Calculated properties

Task: estimate the DFT-r2SCAN result for hexagonal C2InSc4Sn [P-6m2, #187].
Answer: plasma frequency 4.36 eV, RMS Fermi velocity 8.63 ×10⁵ m/s, resistivity–mean free path product (ρλ) 23.6 ×10⁻¹⁶ Ω m², min. plasma freq. 0.30 eV, maximum plasma energy ħω_p 5.33 eV and resistivity × MFP along the best axis 15.7 ×10⁻¹⁶ Ω m²

Task: estimate the DFT-r2SCAN result for orthorhombic BaCuSn2 [Cmmm, #65].
Answer: mean ε2 over 800–2500 nm (interband only, no Drude term) 22

Q: What does DFT-HSE06 give for C20H32O2Si4 [P-1]?
A: The calculated lowest direct bandgap is 4.92 eV and the calculated Eg (with SOC) is 4.89 eV.

Task: estimate the DFT-r2SCAN result for orthorhombic Cu3O5Sr2 [Cmmm, #65].
Answer: hole effective mass along a 0.33 m_e and effective mass of holes in the b direction 0.87 m_e

Q: What does r²SCAN+U+rVV10 give for monoclinic Cl8Fe2Pt [C2/m, #12]?
A: The hole effective mass mh* at 3° from the (001) normal is 3.9 m_e, the effective mass of holes in the b direction is 27 m_e and the effective mass of holes at 3° to the a-axis is 28 m_e.

Q: What does DFT-r2SCAN give for orthorhombic LaNbO4 [Cmc21, #36]?
A: The energy spacing of the two uppermost valence bands is 0.00 eV.

Task: estimate the DFT-r2SCAN result for tetragonal Ba2Ga7Pt [P-4m2, #115].
Answer: electronic density of states N(EF) with SO coupling 0.44 per eV per atom

Q: What does DFT-r2SCAN give for CoPt6Al [P4/mmm]?
A: The elastic shear modulus is 90.1 GPa, the modulus of elasticity is 241 GPa, the Poisson ratio (ν) is 0.34, the theoretical density is 17.8 g/cm^3, the incompressibility K is 246 GPa and the A^U is 0.31.